According to PBEsol+DMFT, CaRuNiGa2 (space group I-4m2, no. 119) has a largest lasting magnetic moment of any d shell in the paramagnetic regime of 0.051 Bohr magnetons, a maximum instantaneous local moment of a d shell of 1.442 Bohr magnetons and a m*/m_band of 1.138.

At the MACE-MPA-0+D3(BJ) (machine-learned potential) level, Cd3ZnS2Te2 (space group P3m1) shows a stiffness matrix element C44 of 10.45 GPa, a ν_VRH of 0.372, a vL (polycrystal) of 3.501 km/s, a polycrystalline transverse sound velocity of 1.579 km/s and a Debye temperature derived from elastic moduli of 173.8 K.

According to vdW-DF-cx, an ultrathin sheet of CrAlSe3 (space group Cmc21, no. 36) (2 layers) has an EA of 5.2 eV.

At the r²SCAN+D3(BJ) level, WMoS2Te2 (space group P2/m) shows a volume per atom of 21 A^3/atom.

At the HISS level, a neutral Cd vacancy (next to 1 O) in Cd2OS (space group P3m1) (36-atom cell) shows a max. atomic spin moment ms of 0.461 Bohr magnetons.

According to HSE06, the point defect Al_Hg (site 1 of 3) in Hg3Zn4Te7 (space group P1, no. 1) (1 in 6) has a computed E_gap (HOMO-LUMO) of 0.000 eV.

According to PBEsol, Hf2MnIr2PtAl2 (space group P-4m2, no. 115) has a computed bandgap energy of 0.0 eV.

According to PBEsol, the BaCdAsF(100) surface (space group P4/nmm, no. 129) (10.9 Å film) has a mean nearest-neighbor separation of 2.624 Å, a slab thickness between the outermost nuclei of 9.070 Å and a minimum nearest-neighbour distance of 2.525 Å.

At the r2SCAN level, La6Al2NO (space group Fm-3m, no. 225) shows a N(E) within ~0.4 eV of EF of 0.528 states/eV per atom.

According to HSE06, the point defect As_S in Cs2WSBr5 (space group I4mm, no. 107) (1 in 4) (remark: doubtful: it includes the strain energy of another functional's geometry) has an energy of substitution of 1.4 eV.

According to PBEsol, the point defect Sb_Te (site 3 of 6) in Mg2BeCd3Te6 (space group P3m1, no. 156) (16.7% Sb) (remark: doubtful) has a computed widest band gap in the vicinity of the Fermi level of 0.252 eV.

At the LDA level, an ultrathin sheet of scandium oxyiodide (space group C2/m, no. 12) (2 layers) shows a hole eff. mass (directional harmonic avg.) of 0.468 m_e.

According to PBEsol, the point defect Ba_Gd (site 2 of 3) in monoclinic gadolinia (1 in 12) has a total spin magnetic moment of the cell of 76 Bohr magnetons and a max. atomic spin moment ms of 6.845 Bohr magnetons.

According to SOGGA, the point defect Te_i^{×} in CaLa4Te5 (space group I4/m, no. 87) (30-atom cell, from the pure elements) (remark: doubtful: it includes the strain energy of another functional's geometry) has an E_f of 1.0 eV.

At the DD-r²SCANH level, Ag2SnTiS4 (space group Pmn21, no. 31) shows a computed widest band gap in the vicinity of the Fermi level of 1.966 eV and a computed E_gap (HOMO-LUMO) of 1.966 eV.

At the HSE06 level, the (001) surface of CaRu4Sn6 (space group I-42m) (4.9 Å film) (remark: doubtful) shows a N(E) within ~0.2 eV of EF of 0.517 states/eV per atom.